crystal  space group  system  method  remark  result
non-crystalline In–Ga–Zn oxide with [In]:[Ga]:[Zn] = 5:1:6  -  O atom (bonded to 2 In and 1 Ga; 3.06 Å from the defect) at interstitial H (charge +1; as a hydroxyl; nearest metals Zn at 2.2 Å, Zn at 2.5 Å, In at 2.6 Å, In at 2.7 Å and Ga at 2.9 Å)  HSE06 on r²SCAN geometries  such values missed their lab check; a learned potential made the glass  quadrupole coupling C_Q of ¹⁷O 5.42 MHz
YPt2Si2  I4/mmm  r2SCAN structure  LAK + Boltzmann transport with a constant mean free path  not checked against measurements  transverse orbital magnetoresistance Δρ/ρ (averaged over three axes, with field times mean free path at 100 T nm) 0.88 %; transverse orbital magnetoresistance Δρ/ρ (averaged over three axes, with field times mean free path at 1000 T nm) 31 %; longitudinal orbital magnetoresistance Δρ/ρ (averaged over three axes, with field times mean free path at 100 T nm) 0.32 %; longitudinal orbital magnetoresistance Δρ/ρ (averaged over three axes, with field times mean free path at 1000 T nm) 10 %